Calculated properties

| Formula | Case | Functional | Remark | Result |
|---|---|---|---|---|
| sulfur replacing aluminum at a Σ9 (221)/[1-10] symmetrical tilt grain boundary in NiAl with the CsCl structure | solute coverage of 1.35 nm⁻² | LAK + Landauer transport | the same calculation in r2SCAN missed its lab check on pure metals' clean boundaries; a lower structure may exist; may not be converged | change in specific resistance relative to the clean grain boundary -0.030 fΩ m²; RA product 1.15 fΩ m²; 1 − T̄ (T̄ = mean electron transmission probability) 54.9 %; specific Landauer conductance (per unit area) 0.4775 ×10¹⁵ S/m² |
| F at the Σ5 (310)[001] symmetric tilt grain boundary in fcc Cu | on Cu sites, solute coverage 4.95 atoms/nm² | PBEsol + Landauer transport | the same calculation in r2SCAN missed its lab check on pure metals' clean boundaries; the solute changed the boundary's structure | change in specific resistance relative to the clean grain boundary 0.54 fΩ m²; RA product 0.692 fΩ m²; 1 − T̄ (T̄ = mean electron transmission probability) 44.2 %; specific Landauer conductance (per unit area) 0.6396 ×10¹⁵ S/m² |
| B at the (10-13)[1-210] symmetric tilt grain boundary in hcp Ru | interstitial, 4.5 solute atoms per nm² | LAK + Landauer transport | the same calculation in r2SCAN missed its lab check on pure metals' clean boundaries; may not be converged | change in specific resistance relative to the clean grain boundary 0.055 fΩ m²; RA product 0.374 fΩ m²; 1 − T̄ (T̄ = mean electron transmission probability) 39.7 %; specific Landauer conductance (per unit area) 1.063 ×10¹⁵ S/m² |
| CsCl-type RuAl Σ3 (111)[1-10] symmetric tilt boundary with Cu replacing Al | solute coverage of 6.49 nm⁻² | PBEsol + Landauer transport | the same calculation in r2SCAN missed its lab check on pure metals' clean boundaries; may not be converged | change in specific resistance relative to the clean grain boundary -0.49 fΩ m²; RA product 1.01 fΩ m²; 1 − T̄ (T̄ = mean electron transmission probability) 58.4 %; specific Landauer conductance (per unit area) 0.5769 ×10¹⁵ S/m² |
| Ti substituting for Si at the (101) twin boundary in C54 TiSi2 | 1.24 solute atoms per nm², with a the shortest axis and c the longest | PBEsol + Landauer transport | the same calculation in r2SCAN missed its lab check on pure metals' clean boundaries; may not be converged | change in specific resistance relative to the clean grain boundary 0.491 fΩ m²; RA product 1.46 fΩ m²; 1 − T̄ (T̄ = mean electron transmission probability) 48.4 %; specific Landauer conductance (per unit area) 0.3315 ×10¹⁵ S/m² |
| Cl at the [1-10]-tilt Σ11 (113) symmetric grain boundary in fcc Rh | on Rh sites, solute coverage 8.35 atoms/nm² | PBEsol + Landauer transport | the same calculation in r2SCAN missed its lab check on pure metals' clean boundaries | change in specific resistance relative to the clean grain boundary 0.35 fΩ m²; RA product 0.551 fΩ m²; 1 − T̄ (T̄ = mean electron transmission probability) 56.4 %; specific Landauer conductance (per unit area) 1.023 ×10¹⁵ S/m² |
| interstitial C at the asymmetric 48.9° grain boundary (1 -4 0)/(-10 -2 7) (Σ51) in bcc Mo | site ranked 117 of 123 from the most stable by a learned potential, 0.81 solute atoms per nm² | r²SCAN + Landauer transport | this method missed its lab check on pure metals' clean boundaries | change in specific resistance relative to the clean grain boundary 0.034 fΩ m²; RA product 1.05 fΩ m²; ⟨R⟩ for electrons impinging from the (1 -4 0) grain 57.2 %; ⟨R⟩ for electrons impinging from the (-10 -2 7) grain 55.0 %; specific Landauer conductance (per unit area) 0.5327 ×10¹⁵ S/m² |
| Si at the Σ5 (210)[001] symmetric tilt grain boundary in fcc Ir | on Ir sites, solute coverage 3.03 atoms/nm² | LAK + Landauer transport | the same calculation in r2SCAN missed its lab check on pure metals' clean boundaries; may not be converged | change in specific resistance relative to the clean grain boundary 0.301 fΩ m²; RA product 0.786 fΩ m²; 1 − T̄ (T̄ = mean electron transmission probability) 61.3 %; specific Landauer conductance (per unit area) 0.7804 ×10¹⁵ S/m² |
| S substituting for Sc at the Σ3 (112)[1-10] symmetric tilt grain boundary in L12 Al3Sc | solute coverage of 1.22 nm⁻² | r²SCAN + Landauer transport | this method missed its lab check on pure metals' clean boundaries; may not be converged | change in specific resistance relative to the clean grain boundary 0.18 fΩ m²; RA product 1.96 fΩ m²; 1 − T̄ (T̄ = mean electron transmission probability) 52.4 %; specific Landauer conductance (per unit area) 0.2674 ×10¹⁵ S/m² |
| Cl substituting for Co at the Σ11 (113)[1-10] symmetric tilt grain boundary in fluorite CoSi2 | solute coverage of 1.07 nm⁻² | LAK + Landauer transport | the same calculation in r2SCAN missed its lab check on pure metals' clean boundaries | change in specific resistance relative to the clean grain boundary 0.22 fΩ m²; RA product 2.26 fΩ m²; 1 − T̄ (T̄ = mean electron transmission probability) 64.2 %; specific Landauer conductance (per unit area) 0.2838 ×10¹⁵ S/m² |
| Cl at the asymmetric 31° grain boundary (-5 -3 4)/(-3 2 1) in θ-CuAl2 | lowest configuration found in the search, areal density 3.63 solute atoms/nm² | r²SCAN + Landauer transport | this method missed its lab check on pure metals' clean boundaries; the solute changed the boundary's structure | change in specific resistance relative to the clean grain boundary 0.631 fΩ m²; RA product 1.63 fΩ m²; ⟨R⟩ for electrons impinging from the (-5 -3 4) grain 61.3 %; ⟨R⟩ for electrons impinging from the (-3 2 1) grain 60.1 %; specific Landauer conductance (per unit area) 0.3723 ×10¹⁵ S/m² |
| P-for-Ni substitution at the (110) twin boundary of MnP-structure NiSi | solute coverage of 2.94 nm⁻² | r²SCAN + Landauer transport | this method missed its lab check on pure metals' clean boundaries; may not be converged | change in specific resistance relative to the clean grain boundary 1.18 fΩ m²; RA product 2.35 fΩ m²; 1 − T̄ (T̄ = mean electron transmission probability) 58.8 %; specific Landauer conductance (per unit area) 0.2496 ×10¹⁵ S/m² |
| symmetric [1-10] tilt grain boundary on the (112) plane of C11b MoSi2 containing Ta in place of Mo | solute coverage of 1.22 nm⁻² | PBEsol + Landauer transport | the same calculation in r2SCAN missed its lab check on pure metals' clean boundaries; may not be converged; sensitive to the cell, as the crystal has few channels | change in specific resistance relative to the clean grain boundary 4.8 fΩ m²; RA product 18.5 fΩ m²; 1 − T̄ (T̄ = mean electron transmission probability) 72.7 %; specific Landauer conductance (per unit area) 0.03938 ×10¹⁵ S/m² |